First-principles data

- ordered LiTa0.5Nb0.5O3 (space group R3, No. 146), (10-10) face, top layer 2 O, then Li2TaNbO2, from the bulk band edges: r2SCAN meta-GGA valence band maximum below the vacuum level 7.49 eV
- reidite (zirconium(IV) silicate), O self-interstitial (O_i), at the chemical potential limit most favorable to the defect: r2SCAN with HSE06 band edges formation energy in the +2 charge state with the Fermi level at the valence band maximum 2.04 eV, formation energy in the +1 charge state with the Fermi level at the valence band maximum 2.65 eV, formation energy in the 0 charge state with the Fermi level at the valence band maximum 3.85 eV, formation energy in the -1 charge state with the Fermi level at the valence band maximum 7.57 eV, formation energy in the -2 charge state with the Fermi level at the valence band maximum 10.05 eV
- ordered Ga0.5Al0.5P (space group R3m, No. 160), neutral P vacancy (V_P), 3a site (0, 0, 0.62), P-rich conditions: r2SCAN meta-GGA unrelaxed formation energy E_f 4.43 eV, net moment change 1 Bohr magnetons
- orthorhombic ZnSiN2 (space group Pna21): r2SCAN meta-GGA calculated lowest direct bandgap 4.15 eV
- Gd2SiO5 (gadolinium orthosilicate) (space group C2/c, No. 15), neutral Gd vacancy (V_Gd), 8f (0.04, 0.25, 0.46), under gadolinium-rich growth conditions: r2SCAN meta-GGA formation energy 13.38 eV
- Ga4SnO7 (space group Pmn21, No. 31), Ga self-interstitial (Ga_i), at the chemical potential limit most favorable to the defect: r2SCAN with HSE06 band edges (remark: further charges may be stable) defect formation energy at mid-gap 1.23 eV
- orthorhombic caesium lead bromide, (010) face, top layer half a layer of Pb, then Br, from the bulk band edges: HSE06 hybrid DFT valence band maximum below the vacuum level 5.25 eV [expt.: CsPbBr3 (Pnma): ionisation energy = 5.91 eV (film, UPS)]
- Cd3BeTe4 (space group P-43m), Cd vacancy, in the growth that favours it most: r2SCAN+rVV10 with HSE06 band edges (remark: further charges may be stable) formation energy in the +2 charge state with the Fermi level at the valence band maximum 1.71 eV, formation energy in the 0 charge state with the Fermi level at the valence band maximum 1.72 eV, formation energy in the -1 charge state with the Fermi level at the valence band maximum 2.00 eV, formation energy in the -2 charge state with the Fermi level at the valence band maximum 2.80 eV